Calculated properties

r2SCAN gives Li3NaH4Se4 (space group #3) an electron effective mass of 0.40 m_e.
vdW-DF2 predicts that Zr2N2O (space group #139) (remark: doubtful) has an electron effective mass of 0.39 m_e.
r2SCAN gives ZnCd4SeTe4 (space group #8) an electron effective mass of 0.09 m_e.
HSE06 gives RbInP (space group C2/m) an electron effective mass of 0.33 m_e.
r2SCAN predicts that Pb4SrSe5 (space group #71) (remark: doubtful) has an electron effective mass of 0.36 m_e.
PBEsol gives MgPb4SeS4 (space group #87) an electron effective mass of 0.21 m_e.
SCAN gives Pd2SiGeSe6 (space group Cm) an electron effective mass of 0.36 m_e.
LDA gives Na4H4Cl5F3 (space group #8) an electron effective mass of 0.47 m_e.
MS1 gives CuCs2Fr2Br3 (space group #65) an electron effective mass of 0.59 m_e.
HSE03 predicts that a 2D form of Bi2Sc2Sb2Te9 (space group #8) (1L) has an electron effective mass of 1.01 m_e.
rev-vdW-DF2 gives HfSeHBr (space group R3m) an electron effective mass of 0.61 m_e.
PBEsol gives IrRhP4 (space group Pc) an electron effective mass of 1.26 m_e.
r2SCAN predicts that Al4GaN5 (space group #82) (remark: doubtful) has an electron effective mass of 0.38 m_e.
HSE06 predicts that NaK2SbO4 (space group #82) has an electron effective mass of 0.49 m_e.
BEEF-vdW predicts that CuLi2Na2FrP2 (space group #12) has an electron effective mass of 0.27 m_e.
GAM predicts that TaSr5Sb3O15 (space group #156) has an electron effective mass of 0.43 m_e.
HSE06 gives Cs4F3Br (space group #47) an electron effective mass of 0.43 m_e.
r2SCAN gives In3Rh3Nb3LiNa2 (space group #44) (remark: doubtful) an electron effective mass of 0.23 m_e.
PBEsol predicts that MgZn3Ge2Si2O12 (space group P1) has an electron effective mass of 0.36 m_e.
HISS gives ScSb5Se6Te3 (space group #8) an electron effective mass of 0.33 m_e.
WC gives AgLi2FrS2 (space group #12) an electron effective mass of 0.45 m_e.
HSE06 gives Ta2BaSe6 (space group #12) an electron effective mass of 0.78 m_e.
r2SCAN+D3(BJ) gives PtLaI (space group #164) an electron effective mass of 1.32 m_e.
r2SCAN+D3(BJ) predicts that ScSbSe2S (space group #6) has an electron effective mass of 0.69 m_e.